With transition-state theory on HSE06-D3(BJ)//r²SCAN+rVV10 with a CCSD(T) cluster correction, we obtain for the reaction Si-O-H* + GaMe3 → Si-O-GaMe2* + CH4 (next cycle's ligand exchange; following O-H* + SiCl4 → O-SiCl3* + HCl and then O-SiCl3* + H2O → O-SiCl2(OH)* + HCl and then O-SiCl2(OH)* + H2O → O-SiCl(OH)2* + HCl and then O-SiCl(OH)2* + H2O → O-Si(OH)3* + HCl; the grafted Si is bonded to one O of the surface) on α-cristobalite SiO2(101) with 4.9 single silanols per nm² (1.63 nm² cell) (remark: r2SCAN+rVV10 missed its lab check on barriers) a log10 of the pseudo-first-order rate constant (s⁻¹) for reaction of a free site with the gas at 1 Torr and 100 °C of -0.1, a log10 of the pseudo-first-order rate constant (s⁻¹) for reaction of a free site with the gas at 1 Torr and 200 °C of 0.0, a log10 of the pseudo-first-order rate constant (s⁻¹) for reaction of a free site with the gas at 1 Torr and 300 °C of 0.1, a log10 of the pseudo-first-order rate constant (s⁻¹) for reaction of a free site with the gas at 1 Torr and 400 °C of 0.2, a log10 of the first-order rate constant in s⁻¹ for barrier crossing from the adsorbed state at 100 °C of 1.4 and a log10 of the first-order rate constant in s⁻¹ for barrier crossing from the adsorbed state at 200 °C of 3.8.